Computed values

Calculations on the aqueous conversion of [Co(CH2N5)(H2O)5]⁺ (octahedral, quartet, ligand bound by 1 ring N) to [Co(CH2N5)(H2O)4]⁺ (trigonal bipyramidal, quartet, ligand bound by 1 ring N) (balanced by liquid water; ligand, in any protonation state: 5-aminotetrazolate) with LC-ωPBE-D3(BJ)/SMD//B3LYP-D4 with no outer waters (remark: not checked against measurements) yield a standard Gibbs free energy change at 25 °C of 15.0 kJ/mol.

With ωB97M-V/SMD//B3LYP-D4 with no outer waters, we obtain for the aqueous conversion of [Cu(S2O3)(H2O)3] (square pyramidal, doublet, ligand bound by 1 S and 1 sulfuryl O) to [Cu(S2O3)(H2O)2] (square planar, doublet, ligand bound by 1 S and 1 sulfuryl O) (balanced by liquid water; ligand, in any protonation state: thiosulfate) (remark: not checked against measurements) a standard Gibbs free energy change at 25 °C of 8.9 kJ/mol.

Calculations on the aqueous conversion of [ZrF2(H2O)6]²⁺ (dodecahedral, singlet) to [ZrF2(H2O)5]²⁺ (capped trigonal prismatic, singlet) (balancing H2O in the liquid state) with LC-ωPBE-D3(BJ)/SMD//B3LYP-D4 with no outer waters (remark: not checked against measurements) yield a standard Gibbs free energy change at 25 °C of -1.4 kJ/mol.

Calculations on the aqueous conversion of [Cu(C2H4NO2)(H2O)] (distorted T-shaped, singlet, ligand bound by 1 amine N and 1 carboxyl O) to [Cu(C2H4NO2)(H2O)3] (seesaw, singlet, ligand bound by 1 amine N) (balanced by liquid water; ligand, in any protonation state: glycinate) with r²SCAN-D4/SMD//B3LYP-D4 with no outer waters (remark: not checked against measurements) yield a standard Gibbs free energy change at 25 °C of 19.6 kJ/mol.

With PBE0-D3(BJ)/SMD//B3LYP-D4 with no outer waters, we obtain for the aqueous conversion of [Ti(H2PO2)(OH)3(H2O)2] (distorted octahedral, singlet, ligand bound by 1 O) to [Ti(H2PO2)(OH)3] (tetrahedral, singlet, ligand bound by 1 O) (balanced by liquid water; ligand, in any protonation state: hypophosphite) (remark: not checked against measurements) a standard Gibbs free energy change at 25 °C of 6.9 kJ/mol.

Calculations on the aqueous conversion of [CdCl2(OH)(H2O)2]⁻ (trigonal bipyramidal, singlet) to [CdCl2(OH)(H2O)]⁻ (tetrahedral, singlet) (balanced by liquid water) with PBE0-D3(BJ)/SMD//B3LYP-D4 with no outer waters (remark: not checked against measurements) yield a standard Gibbs free energy change at 25 °C of -4.3 kJ/mol.

Calculations on the aqueous conversion of [MoO3Cl]⁻ (tetrahedral, singlet) to [MoO2Cl(OH)2(H2O)]⁻ (octahedral, singlet) (balancing H2O in the liquid state) with PBE0-D3(BJ)/SMD//B3LYP-D4 with no outer waters (remark: not checked against measurements) yield a standard Gibbs free energy change at 25 °C of 34.6 kJ/mol.

With r²SCAN-D4/SMD//B3LYP-D4 with no outer waters, we obtain for the aqueous conversion of [Zr(NO3)(OH)3(H2O)2] (distorted octahedral, singlet, ligand bound by 1 O) to [Zr(NO3)(OH)3(H2O)3] (capped octahedral, singlet, ligand bound by 1 O) (balanced by liquid water; ligand, in any protonation state: nitrate) (remark: not checked against measurements) a standard Gibbs free energy change at 25 °C of 22.0 kJ/mol.

Calculations on the aqueous conversion of [Mn(C3H4N2)(OH)(H2O)4]⁺ (distorted octahedral, sextet, ligand bound by 1 ring N, protonated at ring N) to [Mn(C3H3N2)(H2O)5]⁺ (octahedral, sextet, ligand bound by 1 ring N) (balanced by liquid water; ligand, in any protonation state: imidazole) with LC-ωPBE-D3(BJ)/SMD//B3LYP-D4 with no outer waters (remark: not checked against measurements) yield a standard Gibbs free energy change at 25 °C of 2.3 kJ/mol.

With PBE0-D3(BJ)/SMD//B3LYP-D4 with no outer waters, we obtain for the aqueous conversion of [Pb(NH3)3(H2O)2]²⁺ (roughly square pyramidal, singlet) to [Pb(NH3)3(H2O)]²⁺ (seesaw, singlet) (balancing H2O in the liquid state) (remark: not checked against measurements) a standard Gibbs free energy change at 25 °C of -5.9 kJ/mol.

With ωB97M-V/SMD//B3LYP-D4 with 12 explicit outer waters and a learned potential's vibrations, we obtain for the aqueous conversion of [NiCl4(H2O)2]²⁻ (octahedral, triplet) to [NiCl4]²⁻ (tetrahedral, triplet) (balancing H2O in the liquid state) (remark: not checked against measurements; unsure by about 10 kJ/mol; a species may have a lower form) a standard Gibbs free energy change at 25 °C of 19.0 kJ/mol.

Calculations on the aqueous conversion of [Ru(C2H3O3)(H2O)4]²⁺ (octahedral, doublet, ligand bound by 1 alcohol OH and 1 carboxyl O, protonated at coordinated alcohol O) to [Ru(C2H3O3)(H2O)5]²⁺ (octahedral, doublet, ligand bound by 1 alcohol O, protonated at carboxyl O) (balanced by liquid water; ligand, in any protonation state: glycolate) with r²SCAN-D4/SMD//B3LYP-D4 with no outer waters (remark: not checked against measurements) yield a standard Gibbs free energy change at 25 °C of 9.5 kJ/mol.

With PBE0-D3(BJ)/SMD//B3LYP-D4 with no outer waters, we obtain for the aqueous conversion of [Cu(C6H12NO4)(H2O)] (roughly tetrahedral, singlet, ligand bound by 1 alcohol OH, 1 amine N and 1 carboxyl O, protonated at alcohol O and coordinated alcohol O) to [Cu(C6H12NO4)(H2O)2] (tetrahedral, singlet, ligand bound by 1 amine N and 1 carboxyl O, protonated at alcohol O ×2) (balanced by liquid water; ligand, in any protonation state: bicinate) (remark: not checked against measurements) a standard Gibbs free energy change at 25 °C of 25.1 kJ/mol.

Calculations on the aqueous conversion of [RuF(OH)3(H2O)2]⁻ (octahedral, doublet) to [RuF(OH)3]⁻ (square planar, quartet) (balanced by liquid water) with PBE0-D3(BJ)/SMD//B3LYP-D4 with no outer waters (remark: not checked against measurements) yield a standard Gibbs free energy change at 25 °C of -29.1 kJ/mol.

Calculations on the aqueous conversion of [SbCl2(OH)(H2O)] (seesaw, singlet) to [SbCl2(OH)(H2O)2] (square pyramidal, singlet) (balancing H2O in the liquid state) with PBE0-D3(BJ)/SMD//B3LYP-D4 with no outer waters (remark: not checked against measurements) yield a standard Gibbs free energy change at 25 °C of 9.1 kJ/mol.

With PBE0-D3(BJ)/SMD//B3LYP-D4 with no outer waters, we obtain for the aqueous conversion of [Cu(C3H4N2)2(H2O)4]²⁺ (octahedral, doublet, ligand bound by 2 ring N, protonated at ring N ×2) to [Cu(C3H4N2)2(H2O)3]²⁺ (square pyramidal, doublet, ligand bound by 2 ring N, protonated at ring N ×2) (balanced by liquid water; ligand, in any protonation state: imidazole) (remark: not checked against measurements) a standard Gibbs free energy change at 25 °C of -2.5 kJ/mol.

Calculations on the aqueous conversion of [Cd(C6H5N3)(H2O)5]²⁺ (octahedral, singlet, ligand bound by 1 ring N, protonated at ring N) to [Cd(C6H5N3)(H2O)6]²⁺ (pentagonal bipyramidal, singlet, ligand bound by 1 ring N, protonated at ring N) (balanced by liquid water; ligand, in any protonation state: benzotriazole) with LC-ωPBE-D3(BJ)/SMD//B3LYP-D4 with no outer waters (remark: not checked against measurements) yield a standard Gibbs free energy change at 25 °C of 21.1 kJ/mol.

Calculations on the aqueous conversion of [Cu(C7H6N2)(H2O)2]⁺ (distorted T-shaped, singlet, ligand bound by 1 ring N, protonated at ring N) to [Cu(C7H6N2)(H2O)]⁺ (linear, singlet, ligand bound by 1 ring N, protonated at ring N) (balanced by liquid water; ligand, in any protonation state: benzimidazole) with LC-ωPBE-D3(BJ)/SMD//B3LYP-D4 with no outer waters (remark: not checked against measurements) yield a standard Gibbs free energy change at 25 °C of -4.7 kJ/mol.

With ωB97M-V/SMD//B3LYP-D4 with no outer waters, we obtain for the aqueous conversion of [WO2F(OH)2(H2O)]⁻ (distorted octahedral, singlet) to [WO3F]⁻ (tetrahedral, singlet) (balancing H2O in the liquid state) (remark: not checked against measurements) a standard Gibbs free energy change at 25 °C of 5.0 kJ/mol.

With ωB97M-V/SMD//B3LYP-D4 with no outer waters, we obtain for the aqueous conversion of [Sb(C4H4O6)(OH)(H2O)] (seesaw, singlet, ligand bound by 1 alcohol O and 1 carboxyl O, protonated at alcohol O and carboxyl O) to [Sb(C4H4O6)(OH)] (trigonal pyramidal, singlet, ligand bound by 1 alcohol O and 1 carboxyl O, protonated at alcohol O and carboxyl O) (balanced by liquid water; ligand, in any protonation state: L-tartrate) (remark: not checked against measurements) a standard Gibbs free energy change at 25 °C of -1.6 kJ/mol.

With ωB97M-V/SMD//B3LYP-D4 with no outer waters, we obtain for the aqueous conversion of [Ce(HO2)2(OH)(H2O)4] (roughly square antiprismatic, doublet, ligand bound by 2 O and 1 OH, protonated at O and coordinated O) to [Ce(HO2)2(OH)(H2O)] (trigonal prismatic, doublet, ligand bound by 2 O and 2 OH, protonated at coordinated O ×2) (balanced by liquid water; ligand, in any protonation state: peroxide) (remark: not checked against measurements) a standard Gibbs free energy change at 25 °C of -11.5 kJ/mol.

With ωB97M-V/SMD//B3LYP-D4 with no outer waters, we obtain for the aqueous conversion of [MoO2(HPO4)(H2PO4)(OH)(H2O)]²⁻ (distorted octahedral, singlet, ligand bound by 2 phosphoryl O, protonated at phosphoryl O ×3) to [MoO2(HPO4)(H2PO4)(OH)]²⁻ (square pyramidal, singlet, ligand bound by 2 phosphoryl O, protonated at phosphoryl O ×3) (balanced by liquid water; ligand, in any protonation state: phosphate) (remark: not checked against measurements) a standard Gibbs free energy change at 25 °C of 0.9 kJ/mol.

With LC-ωPBE-D3(BJ)/SMD//B3LYP-D4 with no outer waters, we obtain for the aqueous conversion of [Hf(C2H3O2)(OH)3(H2O)2] (distorted octahedral, singlet, ligand bound by 1 carboxyl O) to [Hf(C2H3O2)(OH)3(H2O)2] (pentagonal bipyramidal, singlet, ligand bound by 2 carboxyl O) (ligand, in any protonation state: acetate) (remark: not checked against measurements) a standard Gibbs free energy change at 25 °C of 11.0 kJ/mol.

Calculations on the aqueous conversion of [Ni(S2O3)(H2O)5] (octahedral, triplet, ligand bound by 1 S) to [Ni(S2O3)(H2O)4] (octahedral, triplet, ligand bound by 1 S and 1 sulfuryl O) (balanced by liquid water; ligand, in any protonation state: thiosulfate) with LC-ωPBE-D3(BJ)/SMD//B3LYP-D4 with no outer waters (remark: not checked against measurements) yield a standard Gibbs free energy change at 25 °C of 0.2 kJ/mol.